First-principles data

Compound, Symmetry, Case, Method, Result, experimental value
Fe4NiP, C2/m, -, DFT (r2SCAN), crystallographic density Dx 7.73 g cm⁻³; decomposition energy (negative if stable) 110 meV per atom; cohesive energy (E_coh) 4.56 eV atom⁻¹; DOS at the Fermi level 0.55 per eV per atom, -
tetragonal Li2TlBO4, I-42m, -, DFT (r2SCAN), crystallographic density Dx 6.23 g cm⁻³; decomposition energy (negative if stable) 55 meV per atom; cohesive energy (E_coh) 4.74 eV atom⁻¹, -
orthorhombic Mg2Cu, Cmce, spin-unpolarized, DFT (r2SCAN), crystallographic density Dx 3.21 g cm⁻³; cohesive energy (E_coh) 2.39 eV atom⁻¹; DOS at the Fermi level 0.381 per eV per atom, -
Li9Sm3Tl4, C2, -, DFT-PBEsol, crystallographic density Dx 6.64 g cm⁻³; DOS at the Fermi level 0.45 per eV per atom, -
rhombohedral Na3Cr2H9, R3, -, DFT (r2SCAN), crystallographic density Dx 1.92 g cm⁻³; cohesive energy (E_coh) 2.36 eV atom⁻¹, -
cubic HfMnFe4, F-43m, -, DFT (r2SCAN), crystallographic density Dx 9.45 g cm⁻³; cohesive energy (E_coh) 4.84 eV atom⁻¹; DOS at the Fermi level 0.611 per eV per atom, -
Cd3Sb2, P21/m, -, r2SCAN+rVV10, crystallographic density Dx 6.44 g cm⁻³; decomposition energy (negative if stable) 17 meV per atom; cohesive energy (E_coh) 1.96 eV atom⁻¹, Cd3Sb2 (monoclinic): density 7.07 g/cm³
orthorhombic PmPd2Cu3, Imm2, -, DFT (r2SCAN), crystallographic density Dx 9.46 g cm⁻³; decomposition energy (negative if stable) 26 meV per atom; DOS at the Fermi level 0.259 per eV per atom, -
hexagonal Ti3Ni3Si2B, P-62m, -, DFT (r2SCAN), crystallographic density Dx 5.90 g cm⁻³; decomposition energy (negative if stable) 126 meV per atom; cohesive energy (E_coh) 5.55 eV atom⁻¹; DOS at the Fermi level 0.35 per eV per atom, -
monoclinic PdSeS, P21, -, r2SCAN+rVV10, crystallographic density Dx 5.85 g cm⁻³; decomposition energy (negative if stable) 17 meV per atom; cohesive energy (E_coh) 3.72 eV atom⁻¹, -
orthorhombic Pt5Ga3, Cmmm, -, DFT (r2SCAN), crystallographic density Dx 16.53 g cm⁻³; decomposition energy (negative if stable) 23 meV per atom; cohesive energy (E_coh) 5.20 eV atom⁻¹; DOS at the Fermi level 0.32 per eV per atom, -
K4PtSe5, Pmma, no spin, r2SCAN+rVV10, crystallographic density Dx 4.51 g cm⁻³; cohesive energy (E_coh) 3.31 eV atom⁻¹, -